Relaxed structures from a DFT study of randomly placed Ge atoms on Al sites in RuAl (Pm-3m); 25.0 per 100 lattice sites, or 50% of the Al sites

They can include metastable forms, forms that only their symmetry keeps from distorting, and reference structures, such as a clean host or a free molecule. Many lattices were held, and may come from another functional. Learned potentials proposed many of the starting structures, and made any amorphous part.

A periodic cell (53 Al, 53 Ge and 106 Ru atoms), relaxed in PBEsol with the lattice free:
212
Lattice="0.0001 -11.9329 5.963 2.9949 -5.9734 -11.9395 14.938 2.9815 2.9783" pbc="T T T"
Ru 3.002 -5.987 -11.876
Ge 4.536 -7.514 -10.444
Ru 2.993 -8.912 -8.98
Ru 8.974 -5.96 -8.966
Ru 11.953 -6 -8.972
Ru 2.966 -5.948 -8.995
Ru 5.968 -5.94 -8.99
Ru 5.969 -8.96 -8.947
Al 4.457 -13.429 -7.461
Al 4.447 -10.454 -7.5
Ge 7.466 -10.398 -7.508
Al 7.431 -7.462 -7.504
Ge 13.492 -7.464 -7.479
Al 10.47 -4.485 -7.463
Ge 13.402 -4.48 -7.47
Ge 16.425 -4.531 -7.466
Al 10.474 -10.483 -7.438
Al 4.484 -7.456 -7.422
Ge 10.42 -7.468 -7.416
Al 4.481 -4.482 -7.435
Ge 7.475 -4.477 -7.414
Ru 6.001 -14.926 -5.973
Ru 12.002 -11.958 -5.99
Ru 5.99 -11.933 -5.956
Ru 8.913 -11.922 -6.004
Ru 3.013 -8.962 -5.963
Ru 8.939 -8.953 -5.967
Ru 11.971 -8.923 -6.016
Ru 14.919 -8.944 -5.988
Ru 6.007 -5.98 -5.977
Ru 8.969 -5.969 -5.979
Ru 11.966 -5.982 -5.967
Ru 14.903 -5.96 -5.979
Ru 2.957 -5.93 -5.974
Ru 2.937 -2.999 -5.953
Ru 6.002 -2.999 -5.996
Ru 9.018 -2.976 -5.955
Ru 11.968 -2.982 -5.978
Ru 14.964 -2.993 -6.012
Ru 3.017 -14.927 -5.936
Ru 3.022 -11.952 -5.934
Ru 6.015 -8.998 -5.923
Ge 4.487 -16.414 -4.485
Ge 7.48 -16.427 -4.484
Ge 4.495 -13.423 -4.472
Al 10.419 -13.39 -4.532
Ge 13.466 -13.39 -4.484
Ge 7.514 -10.494 -4.473
Ge 4.445 -10.396 -4.52
Al 10.501 -10.446 -4.522
Al 16.44 -10.447 -4.484
Ge 13.453 -7.508 -4.486
Al 16.476 -7.462 -4.485
Al 4.447 -7.424 -4.474
Ge 7.462 -7.427 -4.526
Al 4.521 -4.475 -4.518
Ge 10.425 -4.536 -4.485
Ge 13.503 -4.428 -4.497
Ge 16.441 -1.501 -4.489
Ge 10.472 -16.366 -4.45
Al 7.506 -13.425 -4.444
Al 13.455 -10.449 -4.448
Al 10.458 -7.512 -4.441
Ge 1.495 -4.524 -4.43
Al 16.472 -4.517 -4.449
Al 7.428 -4.433 -4.439
Ge 10.464 -1.451 -4.437
Al 13.454 -1.454 -4.446
Ru 8.954 -14.951 -2.99
Ru 3.003 -14.933 -3.01
Ru 5.981 -14.942 -3.028
Ru 11.985 -14.912 -3.013
Ru 14.929 -14.923 -2.972
Ru 11.941 -11.979 -2.968
Ru 14.944 -11.986 -2.998
Ru 3.037 -11.917 -2.978
Ru 5.954 -11.892 -3.009
Ru 8.986 -11.902 -2.953
Ru 6.002 -8.979 -2.984
Ru 8.902 -8.975 -2.968
Ru 11.962 -8.95 -2.98
Ru 14.926 -8.924 -3.004
Ru 5.985 -5.995 -2.975
Ru 8.949 -5.993 -3.015
Ru 12.006 -5.951 -3.018
Ru 14.865 -5.97 -2.989
Ru 2.985 -5.947 -2.971
Ru 2.993 -2.996 -2.987
Ru 8.99 -2.966 -3.019
Ru 11.944 -3.036 -3.046
Ru 14.946 -2.979 -3.001
Ru 2.975 -8.981 -2.935
Ru 5.942 -2.971 -2.924
Ge 16.445 -13.39 -1.556
Ge 1.498 -7.419 -1.55
Al 4.475 -13.467 -1.458
Ge 10.416 -13.48 -1.549
Al 7.432 -13.423 -1.504
Ge 13.449 -13.387 -1.45
Ge 1.446 -10.496 -1.543
Al 13.494 -10.465 -1.512
Ge 4.477 -10.432 -1.491
Ge 10.503 -10.396 -1.506
Al 16.406 -10.406 -1.504
Al 4.482 -7.471 -1.493
Ge 13.453 -7.505 -1.459
Al 16.434 -7.463 -1.542
Ge 7.47 -7.419 -1.499
Al 10.46 -7.418 -1.544
Ge 4.486 -4.534 -1.493
Al 7.513 -4.476 -1.532
Al 10.42 -4.487 -1.505
Al 16.468 -4.523 -1.543
Al 1.452 -4.432 -1.46
Ge 13.452 -4.437 -1.469
Al 1.454 -1.496 -1.5
Ge 4.434 -1.497 -1.491
Ge 7.514 -1.543 -1.538
Al 10.498 -1.539 -1.495
Al 13.411 -1.497 -1.514
Ge 7.474 -10.492 -1.446
Ru 14.945 0.006 -0.067
Ru 11.908 -11.972 -0.035
Ru 14.976 -11.985 -0.011
Ru 2.967 -11.881 0.016
Ru 5.947 -11.897 -0.015
Ru 9.003 -11.943 -0.03
Ru 2.961 -8.975 0.013
Ru 11.948 -8.957 -0.025
Ru 5.999 -8.949 -0.015
Ru 8.947 -8.925 -0.019
Ru 14.936 -8.941 -0.008
Ru 2.968 -5.984 -0.019
Ru 6.015 -5.958 -0.002
Ru 11.973 -5.976 -0.035
Ru 14.937 -5.964 -0.021
Ru 3.014 -2.978 -0.032
Ru 5.989 -2.972 -0.016
Ru 8.946 -2.977 0.044
Ru 11.955 -3.006 -0.006
Ru 14.947 -3.001 -0.035
Ru 2.992 0.006 0.006
Ru 5.986 0.003 -0.018
Ru 8.932 0 0.012
Ru 11.939 0.027 -0.01
Ru 8.955 -5.989 0.057
Al 7.428 -13.426 1.444
Al 13.452 -10.454 1.442
Al 16.444 -10.444 1.446
Ge 10.513 -7.509 1.427
Al 4.477 -7.42 1.443
Ge 10.497 -4.479 1.435
Ge 10.505 -1.489 1.432
Al 4.516 -13.468 1.451
Ge 1.553 -13.435 1.488
Al 7.508 -10.487 1.489
Ge 1.456 -10.441 1.534
Ge 4.528 -10.435 1.486
Al 10.456 -10.44 1.48
Ge 7.427 -7.503 1.541
Al 13.455 -7.458 1.534
Ge 1.505 -7.402 1.536
Al 1.489 -4.48 1.493
Al 4.442 -4.475 1.485
Ge 7.426 -4.477 1.496
Al 13.454 -4.488 1.525
Al 4.482 -1.532 1.525
Ge 7.418 -1.487 1.49
Al 13.488 -1.497 1.485
Ge 10.506 1.49 1.489
Al 13.482 1.492 1.487
Ru 8.996 -5.952 2.937
Ru 3.003 -11.928 2.965
Ru 5.957 -11.926 3.032
Ru 8.951 -11.938 3.013
Ru 11.95 -11.917 2.981
Ru 14.974 -11.934 2.997
Ru 3.011 -8.962 2.962
Ru 5.959 -8.953 2.996
Ru 11.937 -8.957 3.01
Ru 14.962 -8.975 3.003
Ru 8.982 -8.915 2.985
Ru 0.002 -5.98 2.975
Ru 3.02 -5.982 3.022
Ru 5.978 -5.967 2.98
Ru 11.886 -5.969 2.962
Ru 15.031 -5.968 2.954
Ru 6.014 -2.985 2.995
Ru 8.965 -2.972 2.963
Ru 11.898 -2.989 2.963
Ru 14.967 -3.026 2.966
Ru 11.923 0.001 2.984
Ru 14.93 0.023 3.001
Ge 10.451 -10.492 4.433
Ge 7.469 -10.396 4.432
Al 1.451 -10.444 4.472
Ge 4.423 -10.446 4.472
Ge 13.451 -10.441 4.454
Ge 4.473 -7.456 4.479
Ge 10.464 -7.46 4.465
Al 7.472 -7.417 4.507
Al 13.453 -7.413 4.455
Ge 10.459 -4.469 4.507
Al 13.445 -4.479 4.457
Al 13.485 -1.539 4.467
Ru 5.96 -8.995 5.946
Ru 11.917 -8.959 5.95
Ru 14.945 -8.979 5.914
Ru 11.93 -5.976 5.944
Ru 14.967 -5.957 5.929
Ru 8.987 -8.982 5.961
Al 13.493 -7.464 7.406

A periodic cell (53 Al, 53 Ge and 106 Ru atoms), relaxed in PBEsol with the lattice free:
212
Lattice="-2.9928 5.9701 -11.9292 2.9909 -11.9362 -5.9623 -14.9369 -2.978 -0.0034" pbc="T T T"
Ge -7.43 -7.453 -16.453
Ge -13.502 -7.455 -16.404
Ge -10.463 -7.462 -16.399
Al -4.493 -7.501 -16.406
Ge -4.485 -4.519 -16.399
Al -1.497 -4.475 -16.408
Al -7.465 -4.435 -16.44
Ru -11.978 -8.949 -14.933
Ru -8.947 -8.921 -14.933
Ru -14.94 -5.966 -14.91
Ru -11.948 -5.964 -14.942
Ru -8.973 -5.963 -14.903
Ru -6.023 -5.976 -14.912
Ru -2.967 -5.965 -14.915
Ru 0.01 -5.978 -14.897
Ru -14.925 -2.998 -14.924
Ru -11.939 -3.028 -14.919
Ru -8.948 -3.027 -14.865
Ru -5.964 -2.971 -14.897
Ru -3.001 -2.961 -14.925
Al -10.457 -1.493 -13.466
Ge -13.399 -10.434 -13.369
Al -10.447 -10.398 -13.422
Al -10.454 -7.489 -13.427
Ge -7.475 -7.462 -13.371
Ge -1.547 -7.512 -13.416
Ge -13.399 -7.408 -13.38
Al -4.486 -7.424 -13.415
Al -13.44 -4.465 -13.387
Ge -10.495 -4.479 -13.379
Ge -7.425 -4.465 -13.423
Al -4.484 -4.505 -13.427
Ge -1.543 -4.464 -13.426
Al -16.48 -1.482 -13.422
Ge -13.44 -1.491 -13.428
Ge -4.486 -1.493 -13.416
Ge -7.516 -1.441 -13.431
Ge -1.457 -1.444 -13.42
Al -7.432 1.542 -13.427
Al -4.482 1.49 -13.425
Ru -5.967 -8.992 -11.966
Ru -14.981 -5.966 -11.961
Ru -8.955 -5.953 -11.965
Ru -0.015 -5.979 -11.993
Ru -8.949 -2.99 -11.955
Ru -2.982 -8.978 -11.885
Ru -11.94 -8.948 -11.903
Ru -8.956 -8.949 -11.914
Ru -0.021 -8.936 -11.923
Ru -11.933 -5.973 -11.93
Ru -5.997 -5.956 -11.938
Ru -2.953 -5.972 -11.929
Ru -14.948 -2.978 -11.941
Ru -11.928 -2.954 -11.937
Ru -5.962 -2.971 -11.934
Ru -2.99 -2.959 -11.932
Ru -2.989 -0.057 -11.917
Ru -14.919 0.028 -11.926
Ru -11.96 -0.004 -11.925
Ru -8.979 -0.013 -11.94
Ru -5.977 -0.028 -11.947
Ru -14.969 2.993 -11.896
Ru -11.976 2.983 -11.892
Ru -9.002 2.984 -11.948
Ru -5.958 3.008 -11.923
Ru -2.996 3.045 -11.925
Ge -10.448 -7.409 -10.483
Al -13.401 -4.465 -10.474
Ge -4.486 -4.51 -10.494
Ge -10.447 -1.485 -10.484
Al -7.485 1.492 -10.481
Al -1.502 1.496 -10.476
Ge -10.459 -10.487 -10.434
Al -13.444 -10.429 -10.433
Al -7.466 -10.437 -10.401
Ge -4.526 -10.442 -10.393
Al -13.488 -7.459 -10.442
Al -7.423 -7.454 -10.392
Al -4.52 -7.459 -10.439
Ge -1.491 -7.414 -10.438
Al -10.454 -4.46 -10.391
Al -7.504 -4.464 -10.432
Al -1.465 -4.466 -10.402
Al -13.48 -1.524 -10.434
Al -7.475 -1.488 -10.437
Ge -1.444 -1.485 -10.392
Ge -4.539 -1.443 -10.432
Ge -13.4 1.446 -10.43
Ge -16.432 1.458 -10.44
Al -10.422 1.492 -10.437
Al -4.484 1.5 -10.445
Ge -4.519 4.486 -10.441
Ru -8.98 -11.932 -8.955
Ru -5.964 -11.923 -8.953
Ru -5.953 -8.957 -8.956
Ru -9.027 -8.918 -8.984
Ru -2.944 -8.936 -8.989
Ru -2.993 -5.952 -8.958
Ru -3.058 -2.965 -8.996
Ru -2.986 -0.018 -8.955
Ru -11.954 -11.937 -8.916
Ru -11.932 -8.916 -8.942
Ru -0.019 -8.931 -8.927
Ru -11.948 -6.013 -8.922
Ru -8.979 -5.988 -8.944
Ru -0.008 -5.994 -8.916
Ru -14.917 -5.941 -8.945
Ru -5.947 -5.897 -8.938
Ru -14.937 -2.957 -8.903
Ru -5.941 -2.978 -8.921
Ru -11.942 -2.935 -8.922
Ru -8.967 -2.935 -8.928
Ru -14.953 0.02 -8.928
Ru -11.929 -0.015 -8.94
Ru -8.988 -0.005 -8.902
Ru -5.993 -0.016 -8.92
Ru -9.01 2.994 -8.915
Ru -5.975 2.998 -8.944
Ru -2.97 3.029 -8.923
Ge -10.403 -13.388 -7.489
Al -1.528 -10.475 -7.456
Ge -13.398 -10.436 -7.507
Al -10.41 -10.432 -7.457
Al -7.471 -10.44 -7.497
Ge 1.451 -10.444 -7.454
Ge -13.49 -7.458 -7.455
Al -7.429 -7.49 -7.461
Al -4.508 -7.493 -7.458
Ge -1.547 -7.456 -7.463
Ge -13.429 -4.462 -7.513
Al -10.459 -4.479 -7.453
Ge -7.517 -4.514 -7.517
Al -1.499 -4.427 -7.458
Ge -7.458 -1.485 -7.452
Al -1.5 -1.533 -7.458
Ge -13.449 -1.44 -7.45
Ge -1.545 1.448 -7.452
Ge -10.506 1.492 -7.452
Ge -7.438 1.548 -7.507
Al -4.488 1.496 -7.491
Al -4.474 -10.441 -7.413
Ge -10.404 -7.454 -7.403
Ge -4.436 -4.509 -7.417
Ge -10.451 -1.535 -7.391
Ge -4.451 -1.438 -7.402
Ru -11.948 -11.928 -5.973
Ru 0.028 -11.929 -5.972
Ru -11.971 -8.952 -5.991
Ru -5.985 -8.955 -5.961
Ru 0.008 -8.915 -5.964
Ru -11.982 -5.977 -6.002
Ru -2.972 -5.972 -5.983
Ru 0.014 -6.008 -5.986
Ru -8.939 -5.949 -5.971
Ru -5.991 -5.903 -5.974
Ru -14.927 -3 -5.963
Ru -11.987 -2.989 -5.983
Ru -8.924 -2.988 -5.978
Ru -5.992 -2.988 -6.033
Ru -3.016 -2.97 -5.986
Ru 0.034 -2.955 -5.953
Ru -14.941 -0.006 -5.989
Ru -11.942 -0.001 -5.987
Ru -8.946 0.017 -6.013
Ru -6.005 0.033 -5.972
Ru -2.99 0.016 -5.95
Ru -5.995 -11.961 -5.918
Ru -8.971 -11.946 -5.915
Ru -2.975 -11.934 -5.937
Ru -8.969 -8.961 -5.949
Ru -2.923 -8.935 -5.937
Ge -10.455 -10.396 -4.483
Ge -7.414 -10.399 -4.512
Al -7.459 -7.454 -4.47
Al -4.528 -7.453 -4.513
Ge 1.503 -7.457 -4.481
Al -10.444 -7.418 -4.477
Ge -1.537 -7.415 -4.474
Ge -13.397 -4.479 -4.474
Al -10.454 -4.477 -4.477
Ge -7.464 -4.48 -4.474
Al -1.485 -4.471 -4.478
Al -13.447 -1.501 -4.47
Ge -1.532 -1.49 -4.523
Ge -4.437 1.454 -4.469
Al -1.452 1.526 -4.463
Al -13.447 -7.459 -4.437
Al -4.445 -4.477 -4.436
Al -10.446 -1.496 -4.435
Al -7.47 -1.49 -4.443
Al -4.541 -1.537 -4.435
Ru -11.947 -5.981 -2.966
Ru -8.95 -5.965 -2.962
Ru -2.981 -6.011 -2.969
Ru 0.003 -6.02 -2.988
Ru -5.985 -5.947 -2.975
Ru -11.995 -2.999 -2.969
Ru -8.93 -3.024 -2.986
Ru -6.011 -3.027 -2.984
Ru -2.955 -2.957 -3.002
Ru 0.002 -2.918 -2.998
Ru -5.972 0.046 -3.023
Ru -2.953 0.002 -2.99
Ru -14.949 -3.007 -2.936
Ge -13.394 -4.516 -1.489
Al -10.451 -4.436 -1.524
Al -10.418 -1.493 -1.528
Al -7.47 -1.451 -1.534
Al -4.525 -1.493 -1.502
Ge -1.544 -1.535 -1.495
Ge -7.478 -4.478 -1.441
Ru -14.921 -2.98 -0.034

A periodic cell (53 Al, 53 Ge and 106 Ru atoms), relaxed in PBEsol with the lattice free:
212
Lattice="0.0038 -5.9662 11.9259 -8.9638 8.9589 5.965 -11.9468 -8.9514 -2.9863" pbc="T T T"
Ge -13.492 -7.505 -1.551
Ge -10.452 -7.452 -1.486
Ru -11.966 -8.907 0.015
Ru -14.938 -5.958 -0.009
Ru -11.955 -6.004 -0.02
Ru -8.923 -5.986 0.006
Ru -8.948 -3.003 0.017
Ru -5.948 -2.997 -0.025
Ge -13.436 -1.494 1.444
Ge -10.401 -1.521 1.448
Ge -13.448 -7.41 1.483
Ge -10.46 -7.45 1.538
Ge -16.425 -4.474 1.535
Al -13.403 -4.46 1.495
Al -10.497 -4.478 1.453
Al -4.484 -4.47 1.521
Ge -7.474 -4.425 1.534
Al -7.462 -1.488 1.457
Ge -4.478 -1.491 1.537
Al -1.447 -1.489 1.455
Al -4.479 1.494 1.458
Ru -11.979 -8.915 2.938
Ru -8.967 -5.951 2.942
Ru -5.992 -5.987 2.923
Ru -17.922 -2.953 2.943
Ru -8.938 2.957 2.949
Ru -11.954 -11.911 2.959
Ru -8.962 -8.933 2.969
Ru -14.929 -5.972 2.965
Ru -11.963 -5.968 3.01
Ru -5.991 -2.963 2.964
Ru -2.975 -2.952 2.964
Ru -14.922 -2.949 2.96
Ru -11.951 -2.947 3.033
Ru -8.991 -2.947 3.012
Ru -17.945 0.02 2.97
Ru -14.936 -0.025 2.983
Ru -11.92 -0.048 2.958
Ru -8.962 0.012 2.978
Ru -5.995 0.022 3.003
Ru -2.968 0.016 3.007
Ru -5.972 2.987 2.976
Ge -10.417 -4.518 4.428
Ge -16.382 1.445 4.422
Al -13.404 1.5 4.439
Ge -10.412 4.488 4.427
Al -13.407 -10.474 4.465
Al -10.497 -10.441 4.465
Ge -13.447 -7.502 4.481
Al -10.416 -7.497 4.514
Al -7.467 -7.421 4.475
Al -16.426 -4.467 4.471
Ge -13.484 -4.465 4.464
Al -7.428 -4.51 4.471
Al -4.475 -4.478 4.476
Al -19.418 -1.481 4.515
Al -16.479 -1.513 4.516
Ge -7.429 -1.533 4.478
Al -4.474 -1.521 4.475
Ge -1.48 -1.537 4.467
Ge -13.49 -1.44 4.476
Ge -10.452 -1.437 4.521
Al -10.488 1.495 4.512
Ge -7.517 1.544 4.523
Ge -4.488 1.456 4.472
Ge -13.443 4.44 4.518
Al -7.464 4.48 4.465
Ru -11.952 -5.935 5.93
Ru -11.936 -2.981 5.932
Ru -8.994 -3.002 5.947
Ru -8.928 -0.01 5.913
Ru -5.977 0.012 5.933
Ru -5.97 2.984 5.932
Ru -11.959 5.96 5.933
Ru -11.934 -11.947 5.988
Ru -14.914 -8.955 5.984
Ru -8.906 -8.971 5.958
Ru -11.991 -8.917 5.974
Ru -14.899 -5.971 5.953
Ru -5.998 -5.982 6.003
Ru -8.979 -5.924 5.997
Ru -17.924 -3.011 5.962
Ru -14.906 -2.966 5.962
Ru -5.986 -2.962 5.981
Ru -2.992 -2.954 5.963
Ru -14.919 0.041 5.998
Ru -11.99 -0.023 5.978
Ru -2.975 0.026 5.961
Ru -17.932 0.085 5.96
Ru -14.988 2.985 5.951
Ru -11.932 3.02 5.958
Ru -8.975 3.03 5.968
Ru -8.963 5.934 5.976
Ge -13.39 -10.489 7.409
Al -16.461 -7.462 7.447
Al -10.453 -7.492 7.446
Ge -7.506 -7.464 7.449
Ge -4.48 -7.436 7.401
Ge -7.428 -4.423 7.41
Al -19.382 -1.519 7.449
Al -16.465 -1.488 7.417
Ge -4.476 -1.477 7.405
Al -10.451 -10.408 7.451
Ge -13.448 -7.417 7.493
Ge -16.424 -4.465 7.452
Al -13.436 -4.464 7.453
Ge -10.505 -4.465 7.488
Al -4.434 -4.476 7.456
Al -1.49 -4.438 7.455
Ge -13.44 -1.535 7.461
Al -10.419 -1.456 7.462
Al -7.505 -1.457 7.491
Ge -16.427 1.458 7.498
Ge -13.386 1.546 7.452
Al -10.411 1.462 7.455
Al -7.46 1.466 7.501
Al -4.514 1.53 7.492
Ge -10.501 4.491 7.499
Ge -7.418 4.483 7.452
Ru -14.918 -9.003 8.916
Ru -11.989 -8.965 8.925
Ru -8.911 -8.968 8.929
Ru -5.938 -8.958 8.922
Ru -11.947 -5.958 8.929
Ru -5.991 -5.992 8.936
Ru -2.994 -6.025 8.925
Ru -17.9 -5.946 8.91
Ru -14.926 -5.94 8.925
Ru -8.917 -5.934 8.904
Ru -17.885 -2.98 8.943
Ru -8.963 -3.028 8.939
Ru -5.977 -3.009 8.947
Ru -14.925 -0.013 8.939
Ru -11.982 -0.021 8.942
Ru -5.927 -0.04 8.93
Ru -11.95 2.993 8.921
Ru -8.949 3.031 8.894
Ru -5.973 3.021 8.949
Ru -8.974 5.965 8.923
Ru -11.964 -11.956 8.972
Ru -8.952 -11.968 8.971
Ru -14.914 -2.971 8.973
Ru -11.951 -2.959 8.974
Ru -3.02 -2.924 8.965
Ru -8.979 -0.001 8.97
Al -10.451 -10.406 10.427
Ge -7.502 -10.403 10.442
Al -13.447 -7.46 10.425
Al -10.443 -7.453 10.384
Al -16.426 -7.422 10.386
Ge -4.487 -7.429 10.425
Al -19.416 -4.474 10.384
Ge -13.442 -4.522 10.437
Al -10.446 -4.512 10.434
Ge -7.451 -4.481 10.428
Al -4.438 -4.474 10.432
Al -1.534 -4.516 10.392
Ge -16.477 -1.482 10.378
Ge -10.4 -1.488 10.436
Al -7.467 -1.458 10.398
Ge -4.524 -1.499 10.435
Ge -13.441 -1.432 10.441
Al -13.449 1.542 10.433
Al -10.456 1.541 10.391
Al -7.466 1.502 10.43
Ge -13.391 -10.396 10.483
Al -7.503 -7.454 10.465
Al -16.471 -4.513 10.475
Al -10.455 4.448 10.476
Al -7.515 4.48 10.473
Ru -14.966 -8.965 11.936
Ru -11.945 -8.917 11.94
Ru -14.917 -5.983 11.932
Ru -5.961 -5.976 11.918
Ru -3.01 -5.998 11.948
Ru -17.916 -2.965 11.928
Ru -11.956 -2.976 11.886
Ru -8.933 -3.001 11.936
Ru -5.999 -2.981 11.942
Ru -14.914 -2.937 11.891
Ru -2.962 -2.932 11.947
Ru -11.951 -0.005 11.931
Ru -8.978 -0.001 11.934
Ru -5.959 -0.049 11.949
Ru -8.978 2.967 11.944
Ru -17.952 -5.992 11.985
Ru -11.932 -5.96 11.958
Ru -8.961 -5.925 11.956
Ru -14.943 -0.021 11.959
Ru -11.943 2.961 11.954
Ge -16.438 -7.41 13.411
Al -16.396 -4.465 13.372
Al -13.476 -4.467 13.445
Ge -7.42 -4.514 13.419
Ge -19.41 -4.42 13.367
Ge -10.499 -4.431 13.417
Ge -16.463 -1.541 13.407
Ge -13.397 -1.526 13.417
Al -10.455 -1.485 13.402
Ge -4.483 -1.486 13.423
Ge -7.508 -1.439 13.413
Ge -10.409 1.505 13.418
Al -7.418 1.537 13.374
Ru -20.856 -5.92 14.901
Ru -11.933 -2.959 14.909
Ru -14.952 -2.932 14.923
Ru -11.971 0.004 14.91
Ru -8.967 0.012 14.905
Ru -5.954 -0.01 14.917
Ru -8.942 2.975 14.925
Al -10.45 1.533 16.438
Ge -7.522 1.454 16.406
